Calculated properties

Within scalar-relativistic r2SCAN, the Mg + S system (two neutral atoms in free space) (different orbitals for different spins, lowest state found) is found to have a number of excess majority-spin electrons at a distance of 0.6 Å of 0.00, a number of excess majority-spin electrons at a distance of 0.7 Å of 0.00, a number of excess majority-spin electrons at a distance of 0.8 Å of 0.00, a number of excess majority-spin electrons at a distance of 0.9 Å of 0.00, a number of excess majority-spin electrons at a distance of 1 Å of 0.00 and a number of excess majority-spin electrons at a distance of 1.1 Å of 0.00. the gas-phase reaction AsH2(OMe) → AsH + MeOH was studied in transition-state theory on ωB97M(2)//PBE0-D3(BJ) (remark: not checked against measurements; the products need a change of spin), where its log10 of the high-pressure-limit rate constant in s⁻¹ at 200 °C equals -10.2, its log10 of the high-pressure-limit rate constant in s⁻¹ at 300 °C equals -6.0 and its log10 of the high-pressure-limit rate constant in s⁻¹ at 400 °C equals -3.1. Within r2SCAN with half a core hole, an O atom (neighbours In at 2.07 Å (which has 4 O), In at 2.13 Å (4 O), In at 2.26 Å (5 O), In at 2.29 Å (5 O); 3.95 Å from the defect) at an O vacancy (charge +2; the missing O was bonded to 4 In; nearest metals In at 2.2 Å, In at 2.3 Å, In at 2.3 Å, In at 2.7 Å and In at 3.6 Å) in a-In2O3 (spectral broadening 1 eV, measured ZnO peak used as the energy calibration standard) (remark: not checked against measurements; a learned potential made the glass; includes a lasting rearrangement of the glass) is found to have a peak absorption cross section at the oxygen K edge (1st peak out of 2) of 1.29 Mb and an absolute height of the 2nd of 2 peaks in the oxygen K-edge absorption spectrum of 0.98 Mb. the decomposition of chemisorbed or physisorbed Ti(NH2)I to surface-bound Ti(NH2) and I on N/Ti-terminated TiN(100) was studied in harmonic transition-state theory on RPBE//rev-vdW-DF2, where its log10(k1/s⁻¹), forward step, T = 200 °C equals -1.1, its log10(k1/s⁻¹), forward step, T = 300 °C equals 1.3, its log10(k1/s⁻¹), forward step, T = 400 °C equals 3.0 and its 300 °C reverse rate constant per site at unit coverages, log10(k/s⁻¹) equals 12.6. Ni on Al's site paired with one Al vacancy in Al3Ni (space group Pnma) was studied in DFT-r2SCAN (remark: this method missed its lab check on diffusion in compounds; its lowest form is Ni vacancy plus 2 × Ni on Al's site; a lower path may exist), where its Em (∥ a) equals 1.10 eV, its diffusion activation energy Q along the a axis, defect formation plus migration, stoichiometric composition at 300 °C equals 3.56 eV, its migration energy along a, referenced to the lowest-energy metastable state on the migration path equals 1.01 eV, its migration energy Em (∥ b) equals 1.10 eV, its total diffusion barrier along the b axis including defect formation, at stoichiometry and 300 °C equals 3.56 eV and its diffusion barrier along [010] with the lowest metastable state along the pathway as the energy zero equals 1.00 eV. [Mn(NH3)2(H2O)4]²⁺(aq) + NH3(aq) ⇌ [Mn(NH3)3(H2O)3]²⁺(aq) + H2O was studied in LC-ωPBE-D3(BJ)/SMD//B3LYP-D4 with no outer waters (remark: the same calculation in ωB97M-V/SMD missed its lab check; the method's mean absolute error on like measurements is 8.8 log units), where its log K for binding at 25 °C equals 2.9. Within DFT (LDA), wurtzite AlN with Zn on 8.33% of the cation sites and O on 8.33% of the anion sites (stress-free, one quasi-random Al44Zn4N44O4 cell) (remark: the same calculation in r2SCAN+rVV10 missed its lab check) is found to have a kt2 (electromechanical coupling) of 7.5 %. Within PBE0-D3(BJ), the gas-phase reaction TeH(OEt) → TeH + OEt is found to have a d(Te-O) to the leaving ligand in the reactant of 1.955 angstrom, a total Wiberg-Mayer bond order to the dissociating ligand of 0.82, a relaxed force constant of the breaking bond of 320 N/m, a Σq_Bader over the atoms of the leaving ligand, reactant state of -0.55 e and a ΔE_elec for dissociation into unrelaxed fragments of 235 kJ/mol. Within scalar-relativistic r2SCAN, the Fe + Kr system (two neutral atoms in free space) (lowest state identified, atoms colliding head-on, vs. initial relative kinetic energy) (remark: not checked against measurements) is found to have an internuclear separation at closest approach for E = 1 eV of 2.145 angstrom, an internuclear separation at closest approach for E = 3 eV of 1.877 angstrom, an internuclear separation at closest approach for E = 10 eV of 1.576 angstrom, an internuclear separation at closest approach for E = 30 eV of 1.307 angstrom, an internuclear separation at closest approach for E = 100 eV of 1.027 angstrom and an internuclear separation at closest approach for E = 300 eV of 0.801 angstrom. Within r2SCAN+rVV10//rev-vdW-DF2, decomposition of surface-bound CH into carbon and H adatoms on W(110) (remark: not checked against measurements) is found to have a reaction energy for separately adsorbed reactants and products of 0.01 eV. Within DFT-r2SCAN, one absorbed water molecule (undissociated or split into a hydroxyl pair) in an amorphous oxide with cation ratio In:Ga:Zn = 5:1:6 (at a site beside a void where it rests at charge 0 as two hydroxyls, with O bonded to Zn at 1.99 Å, In at 2.30 Å, In at 2.47 Å, and O bonded to Zn at 2.01 Å, Zn at 2.03 Å, In at 2.16 Å) (remark: a learned potential made the glass; not checked against measurements, and a related check on crystals missed; one site in one model) is found to have a reaction energy for dissociation of the molecule into two hydroxyls of -0.35 eV. Vac_O–Vac_O in alpha-quartz SiO2 (space group P3221, No. 154) (charge +1, spin 1/2, about C1 symmetry, nucleus: O with 2 Si at 1.61 to 1.62 Å, 3.41 Å from the atom with the most spin) was studied in DFT-HSE06 (remark: this charge is never the stable one), where its ¹⁷O principal hyperfine coupling constant (smallest in magnitude) equals -10.2 MHz, its oxygen-17 hyperfine interaction tensor eigenvalue with the middle absolute value equals -10.5 MHz, its principal component of A(¹⁷O) with the largest absolute value equals -14.8 MHz and its core-polarization contribution to the ¹⁷O isotropic hyperfine coupling constant equals 0.72 MHz. the aqueous conversion of [Cd(NO3)2(H2O)4] (pentagonal bipyramidal, singlet, ligand bound by 3 O) to [Cd(NO3)2(H2O)3] (pentagonal bipyramidal, singlet, ligand bound by 4 O) (balanced by liquid water; ligand, in any protonation state: nitrate) was studied in ωB97M-V/SMD//B3LYP-D4 with 12 explicit outer waters and a learned potential's vibrations (remark: not checked against measurements; unsure by about 10 kJ/mol), where its standard Gibbs energy change (ΔG°, 25 °C) equals 9.0 kJ/mol. Nb_Hf–Vac_O in monoclinic HfO2 (space group P21/c, No. 14) (3-fold Hf-coordinated O site, mean distance 2.08 Å, total magnetic moment 1 μB for q = -2 and 2 μB for q = -3, metastable configuration for q = -2) was studied in DFT-r2SCAN (remark: the spin is unsure; the host also self-traps holes; such energies were too low in their lab check), where its Eem^vert (h⁺ capture, initial q = -3) equals 3.76 eV. Within DFT-r2SCAN, the Σ3 (44-5)/(-2-27)[1-10] asymmetric tilt grain boundary in CsCl-type NiAl (remark: not checked against measurements) is found to have a grain-boundary energy γGB of 0.575 J/m^2 and a ΔV/A of 0.14 angstrom. Randomly distributed Si_Co substitutional defects in CoSi2 (space group Fm-3m, No. 225) (17% of Co sites, equivalent to 5.8 per 100 total lattice sites) was studied in LDA on PBEsol geometries, where its Fermi-level DOS per atom equals 0.29 states/(eV atom). A Zn atom (bonded to 4 O; 3.50 Å from the defect) at interstitial H (charge -1; as H on metal; nearest metals Ga at 1.7 Å, Zn at 1.7 Å, Ga at 3.0 Å, In at 3.3 Å and Ga at 3.4 Å) in a-InGaZnO4 was studied in DFT-r2SCAN (remark: such values missed their lab check; a learned potential made the glass; the structure isn't a minimum in HSE06; usually not the lowest form at this charge), where its ⁶⁷Zn NQCC (C_Q) equals 31.3 MHz and its asymmetry parameter of the nuclear quadrupole interaction equals 0.31. An O atom (bonded to 1 Ga and 3 Zn at 1.97 to 2.06 Å) in amorphous oxide with a metal composition of In:Ga:Zn = 2:1:3 (pristine structure from quench run 2) was studied in r2SCAN with semicore states (remark: such values missed their lab check; a learned potential made the glass), where its oxygen-17 quadrupolar coupling C_Q equals 3.55 MHz. the gas-phase dissociation CoMe2 → CoMe + CH3 was studied in PBE0-D3(BJ)//ωB97X-D3(BJ) (remark: not checked against measurements), where its bond strength (BDE, 0 K) equals 2.11 eV. An Y_Zr center in ordered Hf0.5Zr0.5O2 (space group Pc, No. 7) (polar orthorhombic phase, Hf and Zr in alternate (001) planes, charge -1, atom: O with 1 Hf at 2.05 Å, 1 Zr at 2.08 Å and 1 Y at 2.15 Å, 2.2 Å from the defect) was studied in HSE06 ΔSCF on r2SCAN geometries (remark: such values missed their lab check), where its O 1s binding energy shift with respect to the corresponding site in the pristine bulk equals -0.45 eV and its O 1s binding energy minus its site-averaged value in the defect-free lattice equals -0.68 eV. The reaction [C6H6N]* + MoCl5 → Cl* + [C6H6N]MoCl4* at a full inhibitor layer of aniline (bound by aniline + OH* → C6H6N* + H2O; 3.9 per nm²) on amorphous Ta2O5 with 4.7 OH per nm² (1.27 nm² cell, gas at 10 Pa) was studied in transition-state theory on rev-vdW-DF2//r2SCAN+rVV10 (remark: not checked against measurements; from a constrained structure, not a true saddle; in the adsorbed product the ligand only bridges to the surface; its electronic state is in doubt; one patch of a glass that a learned potential made; the adsorbed precursor is ionized, so this holds only at about one per cell; the product can fall back, so it assumes a further step that takes 1 s; the slab has a lower form; the top may be a constrained point on the way into the layer; with estimated vibrations), where its lg(r_net / s⁻¹) per site, competing pathways excluded, T = 250 °C equals -12.2, its lg(r_net / s⁻¹) per site, competing pathways excluded, T = 400 °C equals -12.4 and its lg(r_net / s⁻¹) per site, competing pathways excluded, T = 550 °C equals -12.5. Within RPBE ΔSCF on r2SCAN+rVV10 geometries, an N atom (in C6H18N3Si; bonded to 2 C and Si, and to Ir of the surface; one of 2 alike) of reacted SiH(NMe2)3 (split into C6H18N3Si (on Ir) and H (on Ir)) on adsorbate-free Ir(111) (surface coverage 0.98 nm⁻²) (remark: its lab check passed, but had no case like this; other products may be lower) is found to have a BE(N 1s) relative to the Fermi edge with single-line experimental calibration of 399.15 eV. Within rev-vdW-DF2, the reaction Al(C2H5)2(Cp)* → Al(C2H5)(Cp)* + C2H5* on Al/Rh-terminated RhAl(110) is found to have an Al-C separation at the saddle point for the dissociating bond of 3.37 angstrom, a ν_imag of the transition state (magnitude, slab frozen) of 81 cm⁻¹, a net charge on the adsorbate at the saddle point (Bader partitioning) of -0.15 e and a change in forward activation energy on including zero-point energy of -0.05 eV. Within r2SCAN+rVV10, one Ir atom on free-standing pristine monolayer 1T-TiS2 (where it lands, in a periodic sheet of 48 atoms) is found to have a φ on the metal-atom side of 5.81 eV.